Simulation summary

rock-salt zirconium mononitride (Fm$\bar{3}$m, cubic), (110) facet, outermost layer a half layer of ZrN, subsurface ZrN; r2SCAN; change in distance of the outermost Zr atoms from the slab midplane on relaxation -0.24 angstrom; change in distance of the outermost N atoms from the slab midplane on relaxation -0.10 angstrom
Li$_2$Sr$_3$ (P4$_2$/mnm, tetragonal), (101) facet, outermost layer Sr, subsurface Li; r2SCAN; change in distance of the outermost Sr atoms from the slab midplane on relaxation -0.19 angstrom
Ca$_2$MoO$_4$ (Pbca, orthorhombic), (100) facet, outermost layer O, subsurface O and Ca$_2$Mo; r2SCAN+U; change in distance of the outermost O atoms from the slab midplane on relaxation -0.13 angstrom
SrV$_3$O$_9$ (C222$_1$, orthorhombic), (010) facet, outermost layer 2 O, subsurface 2 V; r2SCAN; change in distance of the outermost O atoms from the slab midplane on relaxation -0.05 angstrom
BaCuBi (P6$_3$/mmc, hexagonal), (10$\bar{1}$2) facet, outermost layer CuBi, subsurface 2 Ba; r2SCAN+rVV10; change in distance of the outermost Bi atoms from the slab midplane on relaxation 0.00 angstrom; change in distance of the outermost Cu atoms from the slab midplane on relaxation -0.42 angstrom
ScMgNi (Cmcm, orthorhombic), (021) facet, outermost layer Sc, subsurface MgNi; r2SCAN; change in distance of the outermost Sc atoms from the slab midplane on relaxation -0.18 angstrom
α-barium aluminum pentafluoride, (110) facet, outermost layer a half layer of F, subsurface F; r2SCAN; change in distance of the outermost F atoms from the slab midplane on relaxation -0.19 angstrom
europium disilicide (I4$_1$/amd, tetragonal), (001) facet, outermost layer a half layer of Eu, subsurface Si; r2SCAN; change in distance of the outermost Eu atoms from the slab midplane on relaxation -0.06 angstrom